Computed values

* melt-quenched amorphous InGaZnO4 (quench rate 270 K/ps), O atom (bonded to 3 Ga; 3.38 Å from the defect) at interstitial H (charge +1; as a hydroxyl; nearest metals Ga at 2.4 Å, Zn at 2.6 Å, Ga at 2.6 Å, In at 2.7 Å and In at 2.7 Å): LAK on r²SCAN geometries (remark: such values missed their lab check; a learned potential made the glass) ¹⁷O QCC (C_Q) 3.71 MHz